{"compound": "H-decorated V_Ga near the Al2O3/GaN(0001) interface", "system": "depth 3.4 Å in the GaN, Ga-polar (0001) face against Al2O3, interface 1", "method": "DFT-r2SCAN", "remark": "one site in one model; the defect moves or rebonds away from this site; includes a wider rearrangement of the stack; not checked against measurements", "binding energy of H relative to an interstitial H 5.1 Å into the GaN, E_F at the VBM of GaN (positive = bound) [eV]": 1.68, "hydrogen binding energy (> 0 if bound) relative to the interstitial 5.1 Å within GaN, E_F at mid-gap of GaN [eV]": 3.30}